Q: What does SCAN0 give for a Sb-for-Se substitution (site 1 of 2) in Sn3S4Se2 (P3m1) (substitution level 1/14)?
A: The total magnetic moment per cell is 1 μ_B and the largest atomic spin magnetic moment is 0.225 μ_B.

Q: What does LDA give for a P-for-Se substitution (site 1 of 4) in ordered In0.75Ga0.25Se (P-6m2) (substitution level 1/24) (remark: doubtful)?
A: The total magnetic moment per cell is 0.101 μ_B and the largest atomic spin magnetic moment is 0.042 μ_B.

Q: What does r²SCAN give for a neutral Ba vacancy defect (14-fold site) in Ba3InSe4Cl (I4/mcm) (periodic cell with 36 atoms)?
A: The total magnetic moment per cell is 1.999 μ_B and the largest atomic spin magnetic moment is 0.122 μ_B.

Q: What does mBJ give for an Ir-for-Ta substitution in barium aluminum tantalate (Fm-3m) (substitution level 1/4)?
A: The total magnetic moment per cell is 2 μ_B and the largest atomic spin magnetic moment is 1.170 μ_B.

Q: What does r²SCAN give for a neutral In vacancy defect (site 4 of 4) in ordered In0.8Ga0.2As (Cm) (periodic cell with 30 atoms) (remark: doubtful)?
A: The total magnetic moment per cell is 1.026 μ_B.

Task: estimate the r²SCAN result for Co substituting for Cu in BaCu2O2 (I41/amd) (1 in 12).
Answer: total magnetic moment per cell 2 μ_B and largest atomic spin magnetic moment 1.805 μ_B

Task: estimate the SCAN result for a neutral O vacancy defect in Ac2MnO2Se2 (P-1) (periodic cell with 28 atoms).
Answer: total magnetic moment per cell 0.000 μ_B and largest atomic spin magnetic moment 4.496 μ_B

Q: What does r²SCAN give for F substituting for O (site 3 of 4) in CaZrTi2O7 (C2) (1 in 21)?
A: The total magnetic moment per cell is 1 μ_B and the largest atomic spin magnetic moment is 0.581 μ_B.

Task: estimate the GGA-PBEsol result for a Mg-for-La substitution in Ba2LaRuO6 (P-1) (substitution level 1/4) (remark: not the ground state; doubtful).
Answer: total magnetic moment per cell 11 μ_B

Q: What does PBEsol+U give for a Zr-for-vanadium substitution in CsVN2 (Fd-3m) (substitution level 1/8) (remark: doubtful)?
A: The total magnetic moment per cell is 0.185 μ_B and the largest atomic spin magnetic moment is 0.013 μ_B.

Q: What does GGA-PBEsol give for Pd substituting for Ca in Ca2Al2O5 (Ima2) (6.25% Pd)?
A: The total magnetic moment per cell is 2 μ_B and the largest atomic spin magnetic moment is 1.194 μ_B.

Task: estimate the WC result for Pd substituting for Lu in LuVO4 (C2/c) (1 in 4).
Answer: total magnetic moment per cell 1 μ_B and largest atomic spin magnetic moment 0.530 μ_B

Q: What does r²SCAN give for a Co-for-Cu substitution (next to 10 Cu and 2 Ge) in Cu8Ge (I4/mmm) (substitution level 1/24) (remark: doubtful)?
A: The total magnetic moment per cell is 1.853 μ_B and the largest atomic spin magnetic moment is 1.825 μ_B.

Q: What does r²SCAN+rVV10 give for an As-for-S substitution (next to 1 Mn and 2 Ni) in a sheet of MnNiS4 (substitution level 1/24) (remark: doubtful: the moment doesn't fit the electron count, so bands are partly filled on this k-mesh)?
A: The total magnetic moment per cell is 17.22 μ_B and the largest atomic spin magnetic moment is 3.090 μ_B.

Q: What does MN15-L give for a neutral Hf vacancy defect in K2HfTeO6 (Fm-3m) (periodic cell with 40 atoms)?
A: The total magnetic moment per cell is 4 μ_B and the largest atomic spin magnetic moment is 0.379 μ_B.

Task: estimate the SOGGA11 result for a Ni-for-In substitution in delafossite copper indium oxide (R-3m) (substitution level 1/7).
Answer: total magnetic moment per cell 1 μ_B and largest atomic spin magnetic moment 1.183 μ_B

Q: What does r²SCAN+rVV10 give for Ga substituting for Ge in SrGeBr4 (C2) (1 in 6)?
A: The total magnetic moment per cell is 1 μ_B and the largest atomic spin magnetic moment is 0.349 μ_B.

Q: What does GGA-PBEsol give for Te substituting for P (6-fold site) in KP (P212121) (1 in 16)?
A: The total magnetic moment per cell is 1 μ_B and the largest atomic spin magnetic moment is 0.216 μ_B.

Q: What does GGA-PBEsol give for a F-for-O substitution (site 3 of 6) in BaV3O8 (P21/m) (substitution level 1/32)?
A: The total magnetic moment per cell is 3 μ_B and the largest atomic spin magnetic moment is 0.565 μ_B.

Q: What does r²SCAN+D3(BJ) give for a Se-for-Cu substitution in 3R-ScCuO2 (substitution level 1/7)?
A: The total magnetic moment per cell is 1 μ_B and the largest atomic spin magnetic moment is 0.178 μ_B.

Task: estimate the r²SCAN+rVV10 result for a B-for-O substitution (4-fold site) in lead tetroxide (Pbam) (substitution level 1/16) (remark: doubtful: it relaxed to a cell whose proportions differ from the given one's by over 8%).
Answer: total magnetic moment per cell 1 μ_B and largest atomic spin magnetic moment 0.351 μ_B

Q: What does LAK give for neutral antisite Cu on the In sublattice in ScCu2InO4 (R-3m) (periodic cell with 32 atoms) (remark: doubtful)?
A: The total magnetic moment per cell is 2 μ_B.

Q: What does WC give for a Pt-for-Mg substitution in magnesium metagermanate ilmenite (substitution level 1/8)?
A: The total magnetic moment per cell is 2 μ_B and the largest atomic spin magnetic moment is 1.308 μ_B.

Q: What does HLE17 give for a Cd-for-Cu substitution in delafossite LaCuO2 (Cd doping level: 25%)?
A: The total magnetic moment per cell is 1 μ_B and the largest atomic spin magnetic moment is 0.188 μ_B.